{"formula": "Sb4Se3Te3", "sg": "P1", "case": "V(Sb)⁰ defect (site 3 of 4), 30-atom simulation cell, with respect to the elemental phases", "xc": "rSCAN", "remark": "doubtful: it includes the strain energy of another functional's geometry", "energy of formation [eV]": 1.00}
{"formula": "mercury zinc sulfide (HgZnS2)", "sg": "Cm", "case": "V(S)⁰ defect (site 4 of 6), 36-atom simulation cell, with respect to the elemental phases", "xc": "DFT-PBE", "energy of formation [eV]": 1.40}
{"formula": "lanthanum yttrium tantalum oxide (LaYTa2O8)", "sg": "P2", "case": "Y(Ta)⁰ defect (site 2 of 2), 24-atom simulation cell, with respect to the elemental phases", "xc": "revTPSS", "remark": "doubtful: it includes the strain energy of another functional's geometry", "energy of formation [eV]": 3.98}
{"formula": "Hf2GeSiO8", "sg": "I-4", "case": "neutral O vacancy (next to 1 Ge), 24-atom cell, from the pure elements", "xc": "RPBE", "remark": "doubtful: it includes the strain energy of another functional's geometry", "energy of formation [eV]": 3.10}
{"formula": "zirconium platinum silicide (ZrPtSi)", "sg": "Pnma", "case": "V(Si)⁰ defect, 24-atom simulation cell, with respect to the elemental phases", "xc": "DFT-PBE", "energy of formation [eV]": 2.93}
{"formula": "Mo4S2SeTe5", "sg": "Pm", "case": "V(Te)⁰ defect (site 5 of 5), 24-atom simulation cell, with respect to the elemental phases", "xc": "PET-OMat-S (machine-learned potential)", "remark": "doubtful: it includes the strain energy of another functional's geometry", "energy of formation [eV]": 2.47}
{"formula": "HfTi4N5", "sg": "R-3m", "case": "neutral Ti-on-Hf antisite, 40-atom cell, from the pure elements", "xc": "DFT-PBEsol", "energy of formation [eV]": -0.28}
{"formula": "vanadium nickel silicide (V6Ni16Si7)", "sg": "Fm-3m", "case": "Ni(Si)⁰ defect (site 2 of 2), 29-atom simulation cell, with respect to the elemental phases", "xc": "DFT-PBE", "energy of formation [eV]": 2.62}
{"formula": "Pt-Fe compound Pt3Fe", "sg": "P4/mmm", "case": "N(i)⁰ defect, Pt-rich environment, 32 atoms per supercell", "xc": "SevenNet-0 (machine-learned potential)", "energy of formation [eV]": 2.14}
{"formula": "cuprite-type Au2O", "case": "V(O)⁰ defect, Au-rich environment, 24 atoms per supercell", "xc": "DFT-PBEsol", "energy of formation [eV]": 0.36}
{"formula": "hafnium zirconium oxide (HfZrO4)", "sg": "Pc", "case": "V(O)⁰ defect (site 2 of 4), 24-atom simulation cell, with respect to the elemental phases", "xc": "DFT-PBE", "remark": "doubtful: it includes the strain energy of another functional's geometry", "energy of formation [eV]": 6.05}
{"formula": "W4S5Se3", "sg": "P3m1", "case": "V(S)⁰ defect (site 1 of 5), 36-atom simulation cell, with respect to the elemental phases", "xc": "PET-OMat-S (machine-learned potential)", "remark": "doubtful: it includes the strain energy of another functional's geometry", "energy of formation [eV]": 3.11}
{"formula": "thallium tungsten chloride (Tl2WCl6)", "sg": "Fm-3m", "case": "W(Tl)⁰ defect, 36-atom simulation cell, with respect to the elemental phases", "xc": "DFT-PBE", "energy of formation [eV]": 9.40}
{"formula": "Nowotny–Juza LiZnN", "case": "V(N)⁰ defect, 48-atom simulation cell, with respect to the elemental phases", "xc": "PBE+D3", "remark": "doubtful: it includes the strain energy of another functional's geometry", "energy of formation [eV]": 3.39}
{"formula": "Sb4S3Te3", "case": "V(Te)⁰ defect (6-fold site) in a sheet, 20-atom simulation cell, with respect to the elemental phases", "xc": "PBE+D3(BJ)", "remark": "doubtful: it includes the strain energy of another functional's geometry", "energy of formation [eV]": 1.69}
{"formula": "zirconium molybdenum nitride (ZrMoN2)", "sg": "P3m1", "case": "V(Mo)⁰ defect, -0.5% biaxial strain in the (0001) plane of the ordered structure, 36-atom supercell, referenced to the pure elements", "xc": "DFT-PBEsol", "energy of formation [eV]": 0.67}